Calculated properties

compound  system  theory  remark  result
aqueous-phase HF attack that cleaves the Hf–O bond of the Hf-silicate model cluster Hf(OSiH3)2(OH)-OSiH3  3 further explicit waters, etchant at 1 mol/L, a path on which the metal first binds the new group  ωB97M-V/SMD//B3LYP-D4  this method missed its lab check; the metal has fewer neighbors than in many solids, so may react far more easily than its film; the metal may hold too few waters; ωB97M-V's barriers on metals are below measured ones; forms with a further bridge, which can be much lower, were left out  ΔG‡ at 25 °C (maximum rise in G from the reactants or any prior minimum) 60.3 kJ mol⁻¹; log10 of the pseudo-first-order Eyring rate constant per bond in s⁻¹ at 25 °C and 1 mol/L etchant 2.2
oxidation of Si(SiH3)F2-H at its Si-H bond by H2O2 with added NH3 in aqueous solution (cluster model of Si)  3 further explicit waters, etchant at 1 mol/L, its parts already together, multistep oxidation  ωB97M-V/SMD//B3LYP-D4  this method missed its lab check; probably too high, as this functional overestimates saddles with a long O-O bond  ΔG‡ at 25 °C (maximum rise in G from the reactants or any prior on- or off-path minimum) 77.5 kJ mol⁻¹; log10 of the reaction rate per bond in 1/s from the Eyring equation at 25 °C with the preassociated etchant complex at 1 M -0.8
HF2⁻ attack on a Sn(OH)2F-OSn(OH)3 cluster representing SnO2 with Sn–O bond rupture in aqueous medium  3 further explicit waters, etchant at 1 mol/L, a path on which the metal first binds the new group  r²SCAN-D4/SMD//B3LYP-D4  this method missed its lab check; the metal has fewer neighbors than in many solids, so may react far more easily than its film; the metal may hold too few waters; ωB97M-V's barriers on metals are below measured ones; forms with a further bridge, which can be much lower, were left out  ΔG‡ at 25 °C (maximum rise in G from the reactants or any prior minimum) 79.9 kJ mol⁻¹; log10 of the pseudo-first-order Eyring rate constant per bond in s⁻¹ at 25 °C and 1 mol/L etchant -1.2
the aqueous oxidation of the Si-Si bond of Si(SiH3)(OH)2-SiH3 (a cluster model of silicon) by H2O2  6 further explicit waters, etchant at 1 mol/L, an alternative to the lowest path found, multistep oxidation  ωB97M-V/SMD//B3LYP-D4  this method missed its lab check  ΔG‡ at 25 °C (maximum rise in G from the reactants or any prior minimum) 94.2 kJ mol⁻¹
reaction of H3PO4 with Si(GeH3)3–OH (model compound for SiGe) that cleaves the Si–O linkage in aqueous solution  3 further explicit waters, etchant at 1 mol/L, direct path with no adduct  PBE0-D3(BJ)/SMD//B3LYP-D4  this method missed its lab check  ΔG‡ at 25 °C (maximum rise in G from the reactants or any prior minimum) 69.9 kJ mol⁻¹; log10 of the pseudo-first-order Eyring rate constant per bond in s⁻¹ at 25 °C and 1 mol/L etchant 0.5
attack of aqueous HF2⁻ on the SiGe cluster model SiF3-Si(SiH3)2GeH3 with cleavage of the Si–Si bond  3 further explicit waters, etchant at 1 mol/L, associative path  PBE0-D3(BJ)/SMD//B3LYP-D4  this method missed its lab check  ΔG‡ at 25 °C (maximum rise in G from the reactants or any prior minimum) 34.5 kJ mol⁻¹; log10 of the pseudo-first-order Eyring rate constant per bond in s⁻¹ at 25 °C and 1 mol/L etchant 6.7
reaction of HF with Si(OH)3–OSi(OH)3 (model compound for SiO2) that cleaves the Si–O linkage in aqueous solution  2 further explicit waters, etchant at 1 mol/L, an alternative to the lowest path found, associative path  PBE0-D3(BJ)/SMD//B3LYP-D4  this method missed its lab check  ΔG‡ at 25 °C (maximum rise in G from the reactants or any prior minimum) 64.7 kJ mol⁻¹
reaction of H3PO4 with Si(OSiH3)2(OCH3)–OSiH3 (model compound for SiO2) that cleaves the Si–O linkage in aqueous solution  3 further explicit waters, etchant at 1 mol/L, an alternative to the lowest path found, associative path  r²SCAN-D4/SMD//B3LYP-D4  this method missed its lab check  ΔG‡ at 25 °C (maximum rise in G from the reactants or any prior minimum) 73.0 kJ mol⁻¹
the aqueous oxidation of the Si-H bond of Si(OH)3-H by H2O2 with F⁻  3 further explicit waters, etchant at 1 mol/L, its parts already together, an alternative to the lowest path found, multistep oxidation  ωB97M-V/C-PCM//B3LYP-D4  this method missed its lab check; probably too high, as this functional overestimates saddles with a long O-O bond  ΔG‡ at 25 °C (maximum rise in G from the reactants or any prior minimum) 105.2 kJ mol⁻¹
Si-N bond-breaking reaction in wet etching of silicon nitride (modeled as a Si(NH2)2(OH)-N(SiH3)2 cluster) by aqueous HF2⁻ with NH4⁺  3 further explicit waters, etchant at 1 mol/L, its parts already together, associative path  PBE0-D3(BJ)/SMD//B3LYP-D4  this method missed its lab check; probably overstates the barrier, as another protonated group would leave first; another path, with a much lower barrier, may be taken instead; ωB97M-V's Si-N barriers are far below those from measured etch rates  ΔG‡ at 25 °C (maximum rise in G from the reactants or any prior minimum) 73.6 kJ mol⁻¹; log10 of the reaction rate per bond in 1/s from the Eyring equation at 25 °C with the preassociated etchant complex at 1 M -0.1
the aqueous oxidation of the Si-Si bond of SiH(SiH3)2-SiH3 (a cluster model of silicon) by HO2⁻  4 further explicit waters, etchant at 1 mol/L, multistep oxidation  ωB97M-V/C-PCM//B3LYP-D4  this method missed its lab check  ΔG‡ at 25 °C (maximum rise in G from the reactants or any prior minimum) 44.4 kJ mol⁻¹; log10 of the pseudo-first-order Eyring rate constant per bond in s⁻¹ at 25 °C and 1 mol/L etchant 5.0
the aqueous cleavage of the Si-C bond of Si(OH)3-CH3 (a cluster model of a low-k organosilicate) by HF2⁻  2 further explicit waters, etchant at 1 mol/L, associative path  PBE0-D3(BJ)/SMD//B3LYP-D4  this method missed its lab check  ΔG‡ at 25 °C (maximum rise in G from the reactants or any prior minimum) 154.0 kJ mol⁻¹; log10 of the pseudo-first-order Eyring rate constant per bond in s⁻¹ at 25 °C and 1 mol/L etchant -14.2
reaction of H3PO4 with Si(OH)2F–OSiH3 (model compound for SiO2) that cleaves the Si–O linkage in aqueous solution  1 further explicit water, etchant at 1 mol/L, associative path  ωB97M-V/C-PCM//B3LYP-D4  this method missed its lab check  ΔG‡ at 25 °C (maximum rise in G from the reactants or any prior minimum) 60.8 kJ mol⁻¹; log10 of the pseudo-first-order Eyring rate constant per bond in s⁻¹ at 25 °C and 1 mol/L etchant 2.1
aqueous-phase Si–N bond cleavage by H2O, assisted by H3PO4, at the SiF2-NH linkage of the ring SiF2NH(SiH2NH) (cluster model of silicon nitride)  3 further explicit waters, etchant at 1 mol/L, an alternative to the lowest path found, associative path  ωB97M-V/SMD//B3LYP-D4  this method missed its lab check; ωB97M-V's Si-N barriers are far below those from measured etch rates  ΔG‡ at 25 °C (maximum rise in G from the reactants or any prior minimum) 83.6 kJ mol⁻¹
aqueous hydrolysis of Si(OH)3-OH at the Si–O linkage  2 further explicit waters, in pure water, associative path  ωB97M-V/SMD//B3LYP-D4  this method missed its lab check  ΔG‡ at 25 °C (maximum rise in G from the reactants or any prior minimum) 97.9 kJ mol⁻¹; log10 of the per-bond transition state theory rate in s⁻¹ at 25 °C in pure H2O -4.4
the aqueous cleavage of the Sc-N bond of ScCl2(H2O)-NHSc(OH)2(H2O) (a cluster model of ScN) by H2O2 (keeping its O-O bond)  3 further explicit waters, etchant at 1 mol/L, an alternative to the lowest path found, a path on which the metal first binds the new group  ωB97M-V/SMD//B3LYP-D4  this method missed its lab check; the metal has fewer neighbors than in many solids, so may react far more easily than its film; the metal may hold too few waters; ωB97M-V's barriers on metals are below measured ones; forms with a further bridge, which can be much lower, were left out  ΔG‡ at 25 °C (maximum rise in G from the reactants or any prior minimum) 62.0 kJ mol⁻¹
Si-Si bond cleavage in SiH2F-SiH3 (a cluster model of silicon) by OH⁻ in aqueous solution  3 further explicit waters, etchant at 1 mol/L, associative path  r²SCAN-D4/SMD//B3LYP-D4  this method missed its lab check; rough, as its top isn't a saddle  ΔG‡ at 25 °C (maximum rise in G from the reactants or any prior minimum) 30.8 kJ mol⁻¹; log10 of the pseudo-first-order Eyring rate constant per bond in s⁻¹ at 25 °C and 1 mol/L etchant 7.4
aqueous cleavage of the Ga-O bond of Ga(OH)2(H2O)-OZn(OH)(H2O)2 (a cluster model of an oxide of In, Ga, Zn or Sn, such as IGZO or ITO) by oxalic acid  3 further explicit waters, etchant at 1 mol/L, an alternative to the lowest path found, a path on which the metal first binds the new group  PBE0-D3(BJ)/SMD//B3LYP-D4  this method missed its lab check; rough, as a constrained structure stands in for a saddle; the metal has fewer neighbors than in many solids, so may react far more easily than its film; the metal may hold too few waters; ωB97M-V's barriers on metals are below measured ones; forms with a further bridge, which can be much lower, were left out  ΔG‡ at 25 °C (maximum rise in G from the reactants or any prior minimum) 41.0 kJ mol⁻¹
cleavage of the In–O bond of the indium silicate cluster model In(OH)2(H2O)-OSi(OH)3 by HF2⁻ in water  3 further explicit waters, etchant at 1 mol/L, a path on which the metal first binds the new group  ωB97M-V/C-PCM//B3LYP-D4  this method missed its lab check; the metal has fewer neighbors than in many solids, so may react far more easily than its film; the metal may hold too few waters; ωB97M-V's barriers on metals are below measured ones; forms with a further bridge, which can be much lower, were left out  ΔG‡ at 25 °C (maximum rise in G from the reactants or any prior minimum) 31.4 kJ mol⁻¹; log10 of the pseudo-first-order Eyring rate constant per bond in s⁻¹ at 25 °C and 1 mol/L etchant 7.3
the aqueous oxidation of the Si-Si bond of SiH(OSiH3)(SiH3)-SiH3 (a cluster model of silicon's native oxide) by H2SO5  3 further explicit waters, etchant at 1 mol/L, its parts already together, multistep oxidation  PBE0-D3(BJ)/SMD//B3LYP-D4  this method missed its lab check  ΔG‡ at 25 °C (maximum rise in G from the reactants or any prior minimum) 103.6 kJ mol⁻¹; log10 of the reaction rate per bond in 1/s from the Eyring equation at 25 °C with the preassociated etchant complex at 1 M -5.4
Ge–Ge bond scission in GeH2(OH)-GeH3 (Ge cluster model) by aqueous OH⁻ in the presence of N(CH3)4⁺  3 further explicit waters, etchant at 1 mol/L, its parts already together, associative path  PBE0-D3(BJ)/SMD//B3LYP-D4  this method missed its lab check; ωB97M-V's barriers for Ge and SiGe are far above those from measured etch rates  ΔG‡ at 25 °C (maximum rise in G from the reactants or any prior minimum) 66.9 kJ mol⁻¹; log10 of the reaction rate per bond in 1/s from the Eyring equation at 25 °C with the preassociated etchant complex at 1 M 1.1
aqueous cleavage of the Si-O bond of Si(OH)3-OSi(CH3)3 (a cluster model of a silylated oxide or low-k film) by HF  3 further explicit waters, etchant at 1 mol/L, associative path  PBE0-D3(BJ)/SMD//B3LYP-D4  this method missed its lab check  ΔG‡ at 25 °C (maximum rise in G from the reactants or any prior minimum) 62.9 kJ mol⁻¹; log10 of the pseudo-first-order Eyring rate constant per bond in s⁻¹ at 25 °C and 1 mol/L etchant 1.8
the aqueous cleavage of the Si-H bond of Si(SiH3)2F-H (a cluster model of silicon) by acid hydrolysis with H3O⁺  3 further explicit waters, etchant at 1 mol/L, associative path  PBE0-D3(BJ)/SMD//B3LYP-D4  this method missed its lab check; probably too high, as the hydronium must stay beside the bond  ΔG‡ at 25 °C (maximum rise in G from the reactants or any prior minimum) 99.2 kJ mol⁻¹; log10 of the pseudo-first-order Eyring rate constant per bond in s⁻¹ at 25 °C and 1 mol/L etchant -4.6
aqueous-phase Si–O bond scission by H3PO4 + H3O⁺ in the SiO2 model cluster Si(OSiH3)(OH)2-OSiH3  3 further explicit waters, etchant at 1 mol/L, its parts already together, associative path  ωB97M-V/C-PCM//B3LYP-D4  this method missed its lab check  ΔG‡ at 25 °C (maximum rise in G from the reactants or any prior minimum) 80.5 kJ mol⁻¹; log10 of the reaction rate per bond in 1/s from the Eyring equation at 25 °C with the preassociated etchant complex at 1 M -1.3